Simulation summary

Formula	Symmetry	Case	Theory	Remark	Result
monoclinic ScOF	P21/c	+2% biaxial strain parallel to (001)	LDA	doubtful	m_h* (harmonic average over directions) 1.552 m₀
ordered Mg0.25Hg0.5Zn0.25S	R3m	-	r2SCAN	-	m_h* (harmonic average over directions) 0.312 m₀
W3Se3S2Te	Cm	+2.25% shear, axes [100] and [010]	rev-vdW-DF2	-	m_h* (harmonic average over directions) 0.875 m₀; median ħω of optical transitions 3.849 eV; total energy per atom referenced to zero strain 2.501 meV atom⁻¹; σ_shear 1.731 GPa
Ca3TeO6	R-3	-	LDA	-	m_h* (harmonic average over directions) 2.066 m₀
SrV2O5	Pmmn	-	r2SCAN	doubtful	m_h* (harmonic average over directions) 7.849 m₀
PbTiAs2O8	C2/m	(010) biaxial strain, ε_∥ = +4.5%, ε_⊥ = 0	HSE06	doubtful	m_h* (harmonic average over directions) 2.387 m₀
CsBrF6	R-3m	+3% strain applied along the [0001] axis	HSE06	doubtful	m_h* (harmonic average over directions) 6.248 m₀
M'-YTaO4	-	+2.4% shear, axes [010] and [001]	r2SCAN	-	m_h* (harmonic average over directions) 1.899 m₀; total energy per atom referenced to zero strain 1.458 meV atom⁻¹; σ_shear 1.584 GPa